First-principles data

Al5As3Sb2 (Cm) was studied in GGA-PBEsol, where its calculated direct band gap equals 1.155 eV.

Within r²SCAN+rVV10, a neutral silver-on-arsenic antisite in Ag3AsSe4 (P-43m) (relative to the pure elements, supercell of 32 atoms) is found to have a defect formation enthalpy ΔH_f of 1.09 eV.

Within r²SCAN, a lead atom occupying a gallium lattice site in GaAl4N5 (I4/m) (1 out of 4) is found to have a net magnetic moment of the simulation cell (spin only) of 1 μ_B and a largest local spin magnetic moment μ_spin of 0.218 μ_B.

The (100) surface of ScAuAg (P4/nmm) (8.8 Å film) was studied in r²SCAN+SOC, where its work function equals 3.85 eV.

Within LDA, a neutral Y vacancy in Na2YScSe4 (P2/m) (32-atom cell) (remark: doubtful: the moment doesn't fit the electron count, so bands are partly filled on this k-mesh) is found to have a net magnetic moment of the simulation cell (spin only) of 1.97 μ_B and a largest local spin magnetic moment μ_spin of 0.350 μ_B.

Within LDA, a neutral tellurium-on-lead antisite (site 2 of 4) in Pb4Cd3S5Te2 (P1) (relative to the pure elements, supercell of 28 atoms) (remark: doubtful: it includes the strain energy of another functional's geometry) is found to have a defect formation enthalpy ΔH_f of 1.38 eV.

Within LDA, C substituting for Ge in Si4Sn3Ge (P-43m) (1 in 4) is found to have an electronic density of states near the Fermi level (within about 0.4 eV) of 0.060 states/eV per atom.

A neutral vanadium-on-ruthenium antisite (site 1 of 2) in VWRu6 (P-6m2) (24 atoms/cell) was studied in r²SCAN, where its electronic density of states near the Fermi level (within about 0.4 eV) equals 0.965 states/eV per atom.

a (1 1 0)-oriented RuWO5 surface (Pmma) (d_slab = 4.0 Å) was studied in r²SCAN+rVV10, where its calculated VBM–CBM gap equals 0.00 eV.

Within WC, a (100) slab of Ti2ZnAl3 (thickness ≈ 8 Å, indices referred to the ordered cell) is found to have a work function of 3.77 eV.

Within vdW-DF-cx, a sodium atom occupying an indium lattice site in wurtzite InN (1 out of 24) (remark: doubtful: the moment doesn't fit the electron count, so bands are partly filled on this k-mesh) is found to have a net magnetic moment of the simulation cell (spin only) of 1.857 μ_B and a largest local spin magnetic moment μ_spin of 0.239 μ_B.

Zr2AlN (C2/m) was studied in r²SCAN, where its bulk modulus B_0 equals 146 GPa.